Computed values

| Compound | Case | Method | C 2p share of the extra electron's orbital in the rearranged anion [%] | F 2p share of the extra electron's orbital in the rearranged anion [%] | C 2s share of the extra electron's orbital in the rearranged anion [%] | H 1s share of the extra electron's orbital in the rearranged anion [%] | Share of the extra electron's orbital in the rearranged anion that lies outside the free atoms' occupied shells [%] | Root-mean-square radius of the extra electron's orbital in the rearranged anion [Å] |
|---|---|---|---|---|---|---|---|---|
| gaseous (CF3)2CHOH | name: hexafluoroisopropanol | ωB97M-V//ωB97X-D3(BJ) | 58 | 20 | 10 | 5 | 5 | 1.3 |